DFT results

r²SCAN gives an O atom (bonded to 2 Ga and 1 Zn; 2.56 Å from the defect) at an O vacancy holding one H (charge +1; as H on metal; the missing O was bonded to 1 In, 2 Ga and 1 Zn; nearest metals Ga at 2.0 Å, Zn at 2.1 Å, In at 2.3 Å, Ga at 2.4 Å and Ga at 3.4 Å) in In-Ga-Zn oxide (amorphous, 2:3:1 metal atomic ratio) (remark: such values missed their lab check; a learned potential made the glass; includes a lasting rearrangement of the glass; the sign means little, as η is near 1) a ¹⁷O quadrupole coupling constant (C_Q) of -4.27 MHz and a quadrupolar asymmetry of 0.99.

LAK on r2SCAN geometries predicts that an O atom (bonded to 4 In; 3.88 Å from the defect) at interstitial H (charge -1; as a hydroxyl; nearest metals In at 2.4 Å, In at 2.6 Å, Zn at 2.7 Å, Zn at 2.7 Å and In at 2.8 Å) in non-crystalline In-Zn oxide of metal composition In:Zn = 2:1 (remark: such values missed their lab check; a learned potential made the glass; it may ionize in a larger cell; metals trap two of the electrons, and in HSE06 such forms are almost never as stable as charge +1) has a ¹⁷O quadrupole coupling constant (C_Q) of 1.66 MHz.

HSE06 on r2SCAN geometries predicts that an O atom (bonded to 3 In; to 4 In without the defect; 3.29 Å from the defect) at an O vacancy (charge +2; the missing O was bonded to 2 In and 1 Zn; nearest metals In at 2.4 Å, Zn at 2.5 Å, In at 2.6 Å, In at 3.3 Å and In at 3.6 Å) in In-Ga-Zn oxide (amorphous, 10:1:1 metal atomic ratio) (remark: such values missed their lab check; a learned potential made the glass; the structure isn't a minimum in HSE06; includes a lasting rearrangement of the glass) has a ¹⁷O quadrupole coupling constant (C_Q) of 5.72 MHz.

HSE06 on r2SCAN geometries predicts that an O atom (bonded to 1 In, 1 Ga and 1 Zn at 1.83 to 2.10 Å) in amorphous In-Ga-Zn oxide (In:Ga:Zn = 2:1:2) (defect-free, quenched sample 7) (remark: such values missed their lab check; a learned potential made the glass) has a ¹⁷O quadrupole coupling constant (C_Q) of 5.69 MHz.

HSE06 on r2SCAN geometries gives an O atom (neighbours In at 2.14 Å (which has 5 O), In at 2.15 Å (4 O), In at 2.16 Å (4 O); 1.53 Å from the defect) at an O vacancy (charge +2; the missing O was bonded to 4 In; nearest metals In at 1.7 Å, In at 2.5 Å, In at 2.7 Å, In at 2.7 Å and Zn at 3.5 Å) in non-crystalline In-Zn oxide of metal composition In:Zn = 1:1 (remark: such values missed their lab check; a learned potential made the glass; the structure isn't a minimum in HSE06) a ¹⁷O quadrupole coupling constant (C_Q) of 5.35 MHz and a quadrupolar asymmetry of 0.33.

LAK on r2SCAN geometries gives an O atom (neighbours In at 2.17 Å (which has 5 O), In at 2.20 Å (5 O), In at 2.29 Å (5 O), In at 2.45 Å (5 O); 2.4 Å from the defect) at an O vacancy (charge +2; the missing O was bonded to 3 In; nearest metals In at 2.5 Å, In at 2.6 Å, In at 2.6 Å, In at 3.4 Å and In at 3.4 Å) in non-crystalline In-Zn oxide of metal composition In:Zn = 5:1 (remark: such values missed their lab check; a learned potential made the glass) a ¹⁷O quadrupole coupling constant (C_Q) of 2.44 MHz and a quadrupolar asymmetry of 0.47.

HSE06 on r2SCAN geometries gives an O atom (bonded to 2 Ga and 1 Zn at 1.83 to 1.91 Å) in non-crystalline Ga-Zn oxide of metal composition Ga:Zn = 2:1 (defect-free quenched configuration #3) (remark: such values missed their lab check; a learned potential made the glass) a ¹⁷O quadrupole coupling constant (C_Q) of 6.83 MHz.

LAK on r2SCAN geometries predicts that an O atom (bonded to 1 In and 3 Zn; 3.23 Å from the defect) at an O vacancy with one H 2.3 Å away (charge -1; as H on metal; the missing O was bonded to 1 In and 2 Ga; the metals nearest to the vacant site are Ga at 1.5 Å, Zn at 1.6 Å, Zn at 2.3 Å, Ga at 2.5 Å and Ga at 3.0 Å) in amorphous InGaZnO4 (remark: such values missed their lab check; a learned potential made the glass; metals trap two of the electrons, and in HSE06 such forms are almost never as stable as charge +1) has a ¹⁷O quadrupole coupling constant (C_Q) of -1.77 MHz.

HSE06 on r2SCAN geometries gives an O atom (bonded to 1 In and 2 Ga at 1.82 to 2.13 Å) (the 2nd highest in coupling of 3 such) in amorphous In-Ga oxide (In:Ga = 1:5) (defect-free, quenched sample 8) (remark: such values missed their lab check; a learned potential made the glass) a ¹⁷O quadrupole coupling constant (C_Q) of 5.20 MHz.

LAK on r2SCAN geometries predicts that an O atom (bonded to 2 In and 1 Ga; 3.88 Å from the defect) at an O vacancy holding one H (charge -1; as H on metal; the missing O was bonded to 3 Ga; nearest metals Ga at 1.6 Å, In at 2.2 Å, Ga at 2.3 Å, Ga at 2.9 Å and Ga at 3.4 Å) in non-crystalline In-Ga oxide of metal composition In:Ga = 1:2 (remark: such values missed their lab check; a learned potential made the glass; metals trap two of the electrons, and in HSE06 such forms are almost never as stable as charge +1) has a ¹⁷O quadrupole coupling constant (C_Q) of 5.54 MHz.

HSE06 on r2SCAN geometries gives an O atom (bonded to 2 Ga and 1 Zn; 2.90 Å from the defect) at an O vacancy holding two H (charge +2; as one H on metal and a hydroxyl; the missing O was bonded to 2 Ga and 1 Zn; nearest metals Ga at 1.8 Å, Ga at 1.9 Å, Zn at 2.6 Å, Zn at 3.2 Å and Ga at 3.4 Å) in amorphous In-Ga-Zn oxide (In:Ga:Zn = 1:3:6) (remark: such values missed their lab check; a learned potential made the glass) a ¹⁷O quadrupole coupling constant (C_Q) of 5.18 MHz.

HSE06 on r2SCAN geometries predicts that an O atom (bonded to 1 In, 1 Ga and 2 Zn; to 1 In, 1 Ga and 1 Zn without the defect; 3.12 Å from the defect) at an O vacancy holding two H (charge +2; as one H on metal and a hydroxyl; the missing O was bonded to 1 Ga and 3 Zn; nearest metals Zn at 1.9 Å, Zn at 2.0 Å, Zn at 2.3 Å, Ga at 3.1 Å and Zn at 3.4 Å) in In-Ga-Zn oxide (amorphous, 2:1:3 metal atomic ratio) (remark: such values missed their lab check; a learned potential made the glass) has a ¹⁷O quadrupole coupling constant (C_Q) of -3.77 MHz.

HSE06 on r2SCAN geometries gives an O atom (bonded to 3 Ga; 1.64 Å from the defect) at an O vacancy (charge +2; the missing O was bonded to 3 Ga; nearest metals Ga at 1.6 Å, Ga at 2.1 Å, Ga at 2.2 Å, Ga at 3.1 Å and Ga at 3.3 Å) in glassy Ga₂O₃ (remark: such values missed their lab check; a learned potential made the glass; includes a lasting rearrangement of the glass) a ¹⁷O quadrupole coupling constant (C_Q) of 4.38 MHz.

r²SCAN predicts that an O atom (bonded to 2 In, 1 Ga and 1 Zn; 3.22 Å from the defect) at an O vacancy holding two H (charge +2; as one H on metal and a hydroxyl; the missing O was bonded to 3 In and 1 Zn; nearest metals In at 2.1 Å, In at 2.2 Å, Zn at 2.7 Å, In at 2.7 Å and Zn at 2.9 Å) in In-Ga-Zn oxide (amorphous, 3:1:1 metal atomic ratio) (remark: such values missed their lab check; a learned potential made the glass) has a ¹⁷O quadrupole coupling constant (C_Q) of -2.09 MHz and a quadrupolar asymmetry of 0.79.

r²SCAN predicts that an O atom (bonded to 1 In, 1 Ga and 1 Zn at 1.82 to 2.10 Å) in In-Ga-Zn oxide (amorphous, 1:4:1 metal atomic ratio) (defect-free quenched configuration #7) (remark: such values missed their lab check; a learned potential made the glass) has a ¹⁷O quadrupole coupling constant (C_Q) of 5.71 MHz and a quadrupolar asymmetry of 0.36.

LAK on r2SCAN geometries predicts that an O atom (bonded to 1 In, 1 Ga and 2 Zn; 2.57 Å from the defect) at an O vacancy holding one H (charge -1; as H on metal; the missing O was bonded to 2 In and 2 Zn; nearest metals In at 1.7 Å, In at 2.0 Å, Zn at 2.3 Å, Zn at 2.9 Å and Ga at 3.6 Å) in In-Ga-Zn oxide (amorphous, 5:1:3 metal atomic ratio) (remark: such values missed their lab check; a learned potential made the glass; it may ionize in a larger cell; metals trap two of the electrons, and in HSE06 such forms are almost never as stable as charge +1) has a ¹⁷O quadrupole coupling constant (C_Q) of -1.38 MHz.

LAK on r2SCAN geometries predicts that an O atom (bonded to 1 In and 3 Zn; 3.17 Å from the defect) at an O vacancy holding one H (charge -1; as H on metal; the missing O was bonded to 1 In, 1 Ga and 2 Zn; nearest metals In at 1.7 Å, Zn at 2.1 Å, Zn at 2.2 Å, Ga at 2.6 Å and Ga at 3.5 Å) in In-Ga-Zn oxide (amorphous, 1:1:2 metal atomic ratio) (remark: such values missed their lab check; a learned potential made the glass; metals trap two of the electrons, and in HSE06 such forms are almost never as stable as charge +1) has a ¹⁷O quadrupole coupling constant (C_Q) of 2.95 MHz.

r²SCAN gives an O atom (bonded to 2 In and 1 Ga; to 3 In and 1 Ga without the defect; 3.02 Å from the defect) at an O vacancy holding one H (charge -1; as H on metal; the missing O was bonded to 2 In and 1 Ga; nearest metals In at 1.6 Å, Ga at 1.8 Å, In at 2.2 Å, In at 3.5 Å and In at 3.5 Å) in non-crystalline In-Ga oxide of metal composition In:Ga = 2:1 (remark: such values missed their lab check; a learned potential made the glass; it may ionize in a larger cell; metals trap two of the electrons, and in HSE06 such forms are almost never as stable as charge +1) a ¹⁷O quadrupole coupling constant (C_Q) of 3.47 MHz and a quadrupolar asymmetry of 0.65.

HSE06 on r2SCAN geometries predicts that an O atom (bonded to 4 Zn; 3.08 Å from the defect) at an O vacancy holding two H (charge +2; as one H on metal and a hydroxyl; the missing O was bonded to 1 In and 2 Zn; nearest metals Zn at 1.9 Å, Zn at 2.0 Å, In at 2.2 Å, Zn at 2.7 Å and Zn at 3.1 Å) in In-Ga-Zn oxide (amorphous, 5:1:6 metal atomic ratio) (remark: such values missed their lab check; a learned potential made the glass) has a ¹⁷O quadrupole coupling constant (C_Q) of -2.11 MHz.

r²SCAN predicts that an O atom (bonded to 3 In and 1 Zn; 3.91 Å from the defect) at an O vacancy holding two H (charge +2; as one H on metal and a hydroxyl; the missing O was bonded to 1 In, 1 Ga and 1 Zn; nearest metals Zn at 1.9 Å, Ga at 1.9 Å, In at 2.3 Å, Ga at 3.3 Å and In at 3.7 Å) in amorphous In-Ga-Zn oxide (In:Ga:Zn = 3:2:1) (remark: such values missed their lab check; a learned potential made the glass; the sign means little, as η is near 1) has a ¹⁷O quadrupole coupling constant (C_Q) of 2.40 MHz and a quadrupolar asymmetry of 1.

HSE06 on r2SCAN geometries predicts that an O atom (bonded to 1 Ga and 2 Zn; to 1 Ga and 3 Zn without the defect; 2.84 Å from the defect) at an O vacancy (charge 0; the missing O was bonded to 1 Ga and 3 Zn; nearest metals Zn at 1.6 Å, Ga at 1.6 Å, Zn at 2.4 Å, Zn at 2.4 Å and Ga at 3.2 Å) in non-crystalline Ga-Zn oxide of metal composition Ga:Zn = 1:5 (remark: such values missed their lab check; a learned potential made the glass) has a ¹⁷O quadrupole coupling constant (C_Q) of 5.77 MHz.

HSE06 on r2SCAN geometries predicts that an O atom (bonded to 2 In, 1 Ga and 1 Zn; 3.30 Å from the defect) at an O vacancy with one H 3.3 Å away (charge -1; as H on metal; the missing O was bonded to 3 In and 1 Zn; the metals nearest to the vacant site are In at 1.7 Å, In at 2.1 Å, In at 2.5 Å, In at 2.7 Å and Zn at 3.7 Å) in In-Ga-Zn oxide (amorphous, 3:1:2 metal atomic ratio) (remark: such values missed their lab check; a learned potential made the glass; it may ionize in a larger cell; metals trap two of the electrons, and in HSE06 such forms are almost never as stable as charge +1) has a ¹⁷O quadrupole coupling constant (C_Q) of 3.25 MHz.

r²SCAN predicts that an O atom (bonded to 4 In at 2.07 to 2.32 Å) in amorphous In-Ga oxide (In:Ga = 3:1) (defect-free, quenched sample 6) (remark: such values missed their lab check; a learned potential made the glass; the sign means little, as η is near 1) has a ¹⁷O quadrupole coupling constant (C_Q) of 1.96 MHz and a quadrupolar asymmetry of 0.93.

r²SCAN gives an O atom (bonded to 1 In and 2 Zn at 1.91 to 2.02 Å) in non-crystalline In-Zn oxide of metal composition In:Zn = 1:5 (defect-free quenched configuration #6) (remark: such values missed their lab check; a learned potential made the glass) a ¹⁷O quadrupole coupling constant (C_Q) of 4.55 MHz and a quadrupolar asymmetry of 0.12.